Simulation summary

* unsupported (0001) slab of corundum-type α-Al₂O₃ (space group R3̄c) containing 8 cation layers, indexed to lattice parameters 4.8, 4.8 and 13.0 Å, both faces N-substituted, each with 1 × (2 N for 3 O) per 20 Å² cell: r2SCAN+rVV10 (remark: not checked against measurements; it may have no barrier to the lower form; only metastable) mean bond length in cation layer 1 (counted from the face with the higher vacuum level) 1.820 Å, mean bond length in cation layer 2 (counted from the face with the higher vacuum level) 1.893 Å, mean bond length in cation layer 3 (counted from the face with the higher vacuum level) 1.914 Å, mean bond length in cation layer 4 (counted from the face with the higher vacuum level) 1.899 Å, mean bond length in cation layer 5 (counted from the face with the higher vacuum level) 1.896 Å, mean bond length in cation layer 6 (counted from the face with the higher vacuum level) 1.880 Å
* CH adlayer on the Mo(110) surface, lateral cell area: 1.12 nm²: rev-vdW-DF2 mean formation energy per adsorbate (14.3 per nm², against CH4(g) and H2(g)) 1.10 eV
* chlorine substituting for oxygen in amorphous InGaZnO₄, O site, original bond lengths Ga–O 1.90 Å, Zn–O 2.13 Å, In–O 2.18 and 2.25 Å: HSE06 (relaxed in HSE06) (remark: a learned potential made the glass; not checked against measurements; one site in one model; includes a lasting rearrangement of the glass) reaction energy of filling the O vacancy (negative if favourable) (from ½Cl2, charge 0 when empty and +1 when filled, Fermi level at the conduction band minimum) -2.10 eV, reaction energy of filling the O vacancy (negative if favourable) (from ½Cl2, charge +2 when empty and +1 when filled, Fermi level at the conduction band minimum) -2.27 eV
* Al(C2H5)3 adsorbed on Al-terminated Al3Ta(110): detailed balance with unit sticking on optB88-vdW//rev-vdW-DF2 (remark: the same calculation in rev-vdW-DF2 missed its lab check on binding energies; some starts fell apart, so it may be short-lived) log10 of the desorption rate constant in s⁻¹ (200 °C) 4.9, log10 of the desorption rate constant in s⁻¹ (300 °C) 7.3, log10 of the desorption rate constant in s⁻¹ (400 °C) 9.0
* Al(CH3)2Cp adsorbed on Al/Rh-terminated RhAl(110): rev-vdW-DF2 shortest bond from adsorbate Al to surface Rh 2.50 Å, shortest bond from adsorbate Al to surface Al 2.62 Å, shortest bond from adsorbate C to surface Rh 2.25 Å, shortest bond from adsorbate C to surface Al 2.31 Å, longest Al-C bond length within the adsorbate 2.25 Å, longest C-C bond length within the adsorbate 1.51 Å
* zinc-blende GaSb (F-43m), Mg on Ga's site, charge -1, no free-carrier scattering: PBEsol (partly with r2SCAN force constants) + T-matrix and Boltzmann transport (remark: the same calculation in r2SCAN missed its lab check on dopants that give free carriers; the defect's scattering is probably a little low; the host's gap nearly or wholly closes in this functional) lattice thermal conductivity at 300 K (1e17 defects/cm³) 29.9 W/(m K), lattice thermal conductivity at 300 K (1e18 defects/cm³) 29.5 W/(m K), lattice thermal conductivity at 300 K (1e19 defects/cm³) 26.5 W/(m K), lattice thermal conductivity at 300 K (1e20 defects/cm³) 17.2 W/(m K), lattice thermal conductivity at 300 K (1e21 defects/cm³) 7.85 W/(m K)
* monoclinic ZrO₂(1̄11), hydroxylated (4.5 bridging OH per nm²), reaction O-H* + Ru(dmpd)2 → O-Ru(dmpd)* + Hdmpd (Ru(dmpd)2 = bis(2,4-dimethylpentadienyl)ruthenium), slab cell with a surface area of 1.33 nm²: r2SCAN+rVV10 zero-point correction to the transition-state energy (relative to the separated reactants) 0.03 eV
* (101)-oriented α-cristobalite SiO₂ with a single-silanol surface concentration of 4.9 × 10¹⁴ cm⁻², C atom (in C7H11HfN; bonded to 3 H and N; one of 2 alike) of the adsorbed product of the step O-Hf(C5H5)(NMe2)2* + H → O-Hf(C5H5)(NMe2)* + HNMe2 (earlier: HfCp(NMe2)3 binds at O-H and loses NMe2 as HNMe2), 0.61 nm⁻² coverage: r2SCAN+rVV10 (remark: the product may have lower forms) shortest bond length C-H 1.09 Å, longest bond length C-H 1.10 Å, bond length C-N 1.47 Å, height above the adsorbate-free surface's top heavy atom 2.8 Å
* gas-phase reaction HfCp2Cl2 + Si(NH2)4 → Hf(NHSi(NH2)3)CpCl2 + CpH, second reactant: a molecular model of an amino group; surface modeled: silicon nitride: ωB97M-V//ωB97X-D3(BJ) (remark: another of the model's groups binds in the highest saddle, which may lie too low) Eckart tunneling factor at the highest transition state (100 °C) 4.4, Eckart tunneling factor at the highest transition state (200 °C) 2.4, Eckart tunneling factor at the highest transition state (300 °C) 1.8, Eckart tunneling factor at the highest transition state (400 °C) 1.5
* HfO₂:(Y,F) in the polar Pca2₁ phase, 12.5% cation-site Y and 6.25% anion-site F, stress-free, one Hf₂₈Y₄O₆₀F₄ SQS, monodomain, 1 = long axis, 3 = polarization direction with fluorite as the nonpolar reference: HSE06 (remark: not checked against measurements) piezoelectric constant e33 -1.00 C/m², piezoelectric constant e31 -1.34 C/m², piezoelectric constant e32 -1.13 C/m², piezoelectric constant e15 -0.21 C/m², piezoelectric constant e24 0.51 C/m²
* amorphous In-Ga-Zn oxide (In:Ga:Zn = 1:3:6), O atom (bonded to 1 Ga and 2 Zn; 2.01 Å from the defect) at interstitial H (charge -1; as a hydroxyl; nearest metals Zn at 2.5 Å, Zn at 2.6 Å, Zn at 2.7 Å, Ga at 2.8 Å and Ga at 2.8 Å): LAK on r2SCAN geometries (remark: such values missed their lab check; a learned potential made the glass; metals trap two of the electrons, and in HSE06 such forms are almost never as stable as charge +1) quadrupole coupling C_Q of ¹⁷O 4.72 MHz
* reaction Si(NH₂)₃(CH₂SiH₃) + H₂O → SiH₃(CH₃) + Si(OH)(NH₂)₃ in aqueous solution, in pure water, 1 M undissociated molecules, continuum solvation only: ωB97M-V/C-PCM//B3LYP-D4 (remark: checked against only a few measurements) Gibbs energy of reaction at 25 °C -106.7 kJ/mol
* monoclinic hafnium dioxide (P2₁/c, no. 14), pair made of the H interstitial and a Hf monovacancy, charge -1, atom: Hf with 6 O at 2.03 to 2.21 Å, 3.5 Å from the defect: HSE06 ΔSCF on r2SCAN geometries (remark: such values missed their lab check, which had only other elements; the frozen core may make Hf's shifts 10 to 20% too large) core-level Hf 4f binding-energy shift (relative to the perfect crystal) -0.11 eV
* TaN (P-6m2), He migration by the interstitial mechanism: r2SCAN+rVV10 on rescaled r2SCAN geometries (remark: not checked against measurements) migration barrier for diffusion in three dimensions (without zero-point energy) 2.61 eV, migration barrier for diffusion in three dimensions (with zero-point energy from r2SCAN) 2.59 eV
* gas-phase DI channel e⁻ + NbOF → 2e⁻ + NbO⁺ + F: B2GP-PLYP-D3(BJ)//ωB97X-D3(BJ) (remark: not checked against measurements) thermochemical threshold energy at 0 K 12.90 eV
* gaseous Ga(iPr-amd)3, from the crystal with space group R3, 1 formula unit per primitive cell, hypothetical packing copied from the In analogue, an ordered model of a disordered crystal: rev-vdW-DF2 dipole moment 0.14 D, lowest harmonic wavenumber 34 cm-1, mean Ga-N bond length 2.105 Å
* bare Ru(0001), surface Ru atom (bonded to H and 9 Ru, and to 2 B of the adsorbate; level with the adsorbate-free surface's top heavy atom) beside reacted B2H6 (split into B2H5 (on Ru) and H (on Ru)), coverage 0.99 per nm²: RPBE ΔSCF on r2SCAN+rVV10 geometries (remark: its lab check passed, but had no case like this; other products may be lower) core-level Ru 3d5/2 binding energy (from the Fermi level, calibrated to one measured line) 279.85 eV, core-level Ru 3d5/2 binding-energy shift (relative to the substrate's own line) -0.14 eV
* (OH + H)/Si(100)-(2×1) (1 OH and 1 H per dimer, all OH on the same side of the row), reaction O-[C3H9Si]* + Ru(EtCp)2 → O-Ru(EtCp)* + [C3H9Si]EtCp (Ru(EtCp)2 = bis(ethylcyclopentadienyl)ruthenium) at a full inhibitor layer of (dimethylamino)trimethylsilane (bound by SiMe3(NMe2) + H* → SiC3H9* + C2H7N; 3.4 per nm²), slab cell with a surface area of 1.18 nm²: r2SCAN+rVV10 (remark: not checked against measurements; crowded by its periodic images; from a constrained structure, not a true saddle) activation barrier (from the adsorbed state) 6.78 eV
* hydroxylated hexagonal La2O3(0001), with 10.0 OH per nm², reaction O-H* + SiMe3(NMe2) → O-SiMe3* + HNMe2 (first ligand exchange), 1.20 nm² cell: r2SCAN+rVV10 length of the new Si-O bond in the product 1.62 Å
* clean TiN (100) facet, reaction RuO4 → RuO2* + O* + O* (in which further bonds part too), slab cell with a surface area of 1.16 nm²: rev-vdW-DF2//r2SCAN+rVV10 (remark: r2SCAN+rVV10 missed its lab check on barriers; a higher saddle may lie on the way; other bonds change too) transition-state energy (relative to the separated reactants) -5.62 eV
* pair of neutral Kr and W atoms in vacuum, state: lowest found, energy reference: free atoms: scalar-relativistic LDA (remark: not checked against measurements) interaction energy (0.35 Å apart) 9052.4 eV, interaction energy (0.4 Å apart) 6194.0 eV, interaction energy (0.45 Å apart) 4370.1 eV, interaction energy (0.5 Å apart) 3126.2 eV, interaction energy (0.6 Å apart) 1635.1 eV, interaction energy (0.7 Å apart) 919.1 eV
* (0001)-oriented β-Si₃N₄ with 6.0 OH and 6.0 NH surface species per nm², band of the torsion of OH bonded to Si (mixed with the bend of NH bonded to two Si; 3 modes per cell), A_cell = 1.5 nm²: PBEsol (remark: such values missed their lab check in r2SCAN+rVV10; less sure, as it couples to atoms that were held) harmonic wavenumber (intensity-weighted mean) 699 cm-1
* Hg₂Pt (P4/mmm, no. 123), r²SCAN geometry: HSE06 (remark: the lattice has imaginary phonons at 295 K in one or more functionals) mean Fermi velocity 13.1 ×10⁵ m/s
* Ru lattice-matched in-plane to an Au(100) substrate, 1 monolayer: r2SCAN+rVV10 work function 4.64 eV, shortest distance from the first layer to substrate Au 2.79 Å, Bader charge per atom of the first layer 0.19 e, magnitude of the top layer's Hirshfeld spin moment per atom 2.30 μB, top layer's d-band centre relative to the Fermi level -1.16 eV
* anatase TiO2 with 2 Pb for Ti and 2 O vacancies in 8 formula units, lowest arrangement found, stress-free, space group P-1, the ideal anatase cell's axes a ≤ b: PBEsol (remark: not checked against measurements; the anatase cell is probably only metastable) lattice constant a 3.694 Å, lattice constant b 3.980 Å, lattice constant c 10.893 Å, volume per formula unit 39.69 Å³, largest deviation of a cell angle from 90° 6.1 degrees
* tetragonal (P42/nmc) ZrO2 with Al on 6.25% of the cation sites and compensating vacancies on 1.56% of the O sites, clamped to the polar phase's (111) plane at +1% biaxial strain, in its own lowest orientation, one quasi-random Zr30Al2O63 cell: r2SCAN+rVV10 (remark: this method missed its lab check) mean static permittivity (at fixed strain) 54.6, static permittivity normal to the film (at fixed strain, with its fourfold axis at about 55° to the film's normal) 38.0, lowest principal static permittivity (at fixed strain) 19.3, middle principal static permittivity (at fixed strain) 50.3, highest principal static permittivity (at fixed strain) 94.0
* otherwise H-covered 3C-SiC(001)-2×1, band of the Si-H stretch of SiH bonded to two C and Si (one mode per cell) at the reacting site before the step C2H2(g) → C2H2* (at the two atoms of one dimer (bare Si and bare Si)), A_cell = 1.5 nm²: r2SCAN+rVV10 mean length of the stretching bonds 1.482 Å, Cartesian force constant between the bond's two atoms (along the bond) 16.7 eV/Å²
* the gas-phase dissociation Co(SiH3)(CO)3 → Co(SiH3)(CO)2 + CO: r2SCAN-D4//ωB97X-D3(BJ) (remark: not checked against measurements; the double hybrid and the other functionals disagree; a ground state's spin is unsure) bond dissociation energy at 0 K 2.26 eV
* niobium metal (Im3̄m, no. 229), pure shear stress on the (110) plane in the [11̄1] direction: r²SCAN (remark: the structure may change to another form before the highest stress) true shear stress (at 2.4% shear strain) 0.18 GPa, true shear stress (at 3.5% shear strain) 0.45 GPa, true shear stress (at 5.2% shear strain) 1.08 GPa, true shear stress (at 7% shear strain) 1.80 GPa, true shear stress (at 10.5% shear strain) 3.38 GPa, true shear stress (at 14% shear strain) 4.88 GPa
* decomposition of adsorbed MoO₂Cl₂ to adsorbed MoOCl₂ and adsorbed O on silicon-terminated tetragonal MoSi₂(112) with 16.9 extra silicon atoms preadsorbed per square nanometer, lateral cell area: 1.24 nm²: r2SCAN+rVV10//rev-vdW-DF2 (remark: the same calculation in rev-vdW-DF2 missed its lab check on clean surfaces' barriers; the surface itself rearranges; the layer rearranges into a lower form than its reference; the layer has a lower arrangement that the search missed; the saddle has no imaginary mode on a rigid slab; counts from the reactant's rearranged layer; the top may be too high, as its layer is in a higher form than the reactant's; the saddle is mainly another motion than the bond's breaking; further bonds break past the saddle) activation barrier from the adsorbed reactant 0.07 eV
* reaction AlH3(N(CH3)3)* → AlH3* + N(CH3)3* on Al/Ni-terminated NiAl(110) precovered with 3.2 CH2CHCH2 per nm², lateral cell area: 0.94 nm²: r2SCAN+rVV10//rev-vdW-DF2 (remark: the same calculation in rev-vdW-DF2 missed its lab check on clean surfaces' barriers; only an estimate, as no saddle converged; the clean surface's value is doubtful) energy of the transition state less that on the clean surface, both relative to the gas 0.14 eV
* bare Cu(111), surface Cu atom (bonded to 9 Cu, and to Cl of the adsorbate; 0.1 Å above the adsorbate-free surface's top heavy atom; one of 3 alike) beside the adsorbed product of the step HfCl4 → HfCl3* + Cl*, coverage 1.14 per nm²: r2SCAN ΔSCF on r2SCAN+rVV10 geometries (remark: its lab check passed, but had no case like this; the product may have lower forms) core-level Cu 2p3/2 binding energy (from the Fermi level, calibrated to one measured line) 932.55 eV, core-level Cu 2p3/2 binding-energy shift (relative to the substrate's own line) -0.25 eV, initial-state part of the Cu 2p3/2 shift (relative to the substrate's own line) -0.36 eV, final-state (screening) part of the Cu 2p3/2 shift (relative to the substrate's own line) 0.11 eV